[r2SCAN] Mn3CoGe4 (R3): mass per unit volume = 7.90 g/cm^3, formation energy with respect to competing phases = 131 meV/atom, crystal binding energy relative to isolated atoms = 3.78 eV atom⁻¹, DOS at the Fermi level = 0.43 per eV per atom
[r2SCAN+rVV10] Mg3SSe2 (Cc): mass per unit volume = 2.93 g/cm^3, formation energy with respect to competing phases = 39 meV/atom, crystal binding energy relative to isolated atoms = 3.83 eV atom⁻¹
[r2SCAN+rVV10] MgB4 (Pnma): mass per unit volume = 2.53 g/cm^3, formation energy with respect to competing phases = -3 meV/atom, crystal binding energy relative to isolated atoms = 5.58 eV atom⁻¹ [observed: density 2.495 g/cm³ (pycnometry)]
[r2SCAN] MnFe2Al3 (P4/mmm), no spin: mass per unit volume = 5.87 g/cm^3, crystal binding energy relative to isolated atoms = 3.88 eV atom⁻¹, DOS at the Fermi level = 1.306 per eV per atom
[r2SCAN+rVV10] ordered CdTe0.8Se0.2 (P3m1): mass per unit volume = 5.74 g/cm^3, formation energy with respect to competing phases = 14 meV/atom, crystal binding energy relative to isolated atoms = 2.48 eV atom⁻¹
[r2SCAN] MAX-phase GaNV2, no spin: mass per unit volume = 6.69 g/cm^3, crystal binding energy relative to isolated atoms = 5.10 eV atom⁻¹, DOS at the Fermi level = 0.756 per eV per atom
[r2SCAN+rVV10] SnI2Br2 (C2/c): mass per unit volume = 4.39 g/cm^3, formation energy with respect to competing phases = 3 meV/atom, crystal binding energy relative to isolated atoms = 2.44 eV atom⁻¹ [observed: SnI2Br2 (phase not stated): density 3.631 g/cm³ (288 K)]
[r2SCAN+rVV10] Cs2Mg2Te3 (C2/m): mass per unit volume = 4.14 g/cm^3, formation energy with respect to competing phases = 37 meV/atom, crystal binding energy relative to isolated atoms = 3.03 eV atom⁻¹
[r2SCAN+rVV10] Bi2S6Se2Sr5 (P-3m1): mass per unit volume = 4.85 g/cm^3, formation energy with respect to competing phases = 15 meV/atom, crystal binding energy relative to isolated atoms = 4.37 eV atom⁻¹
[r2SCAN+rVV10] I8In2Sr (C2): mass per unit volume = 4.50 g/cm^3, crystal binding energy relative to isolated atoms = 2.67 eV atom⁻¹
[r2SCAN] LiV2N3 (Cmcm): mass per unit volume = 4.12 g/cm^3, formation energy with respect to competing phases = 9 meV/atom, crystal binding energy relative to isolated atoms = 5.35 eV atom⁻¹, DOS at the Fermi level = 0.39 per eV per atom
[r2SCAN+rVV10] N3PSi (P2_1): mass per unit volume = 3.02 g/cm^3, formation energy with respect to competing phases = 7 meV/atom, crystal binding energy relative to isolated atoms = 5.42 eV atom⁻¹
[r2SCAN] Ga2S4Sr (Cccm): mass per unit volume = 3.53 g/cm^3, formation energy with respect to competing phases = 14 meV/atom, crystal binding energy relative to isolated atoms = 4.12 eV atom⁻¹
[r2SCAN] CaTi2Ir2 (I4/mmm): mass per unit volume = 8.92 g/cm^3, formation energy with respect to competing phases = -27 meV/atom, crystal binding energy relative to isolated atoms = 5.93 eV atom⁻¹, DOS at the Fermi level = 0.80 per eV per atom
[rev-vdW-DF2] HfSe3 (P2_1/m): mass per unit volume = 7.36 g/cm^3, formation energy with respect to competing phases = -23 meV/atom
[r2SCANh] Cr6O11 (P-1): mass per unit volume = 5.01 g/cm^3, formation energy with respect to competing phases = 20 meV/atom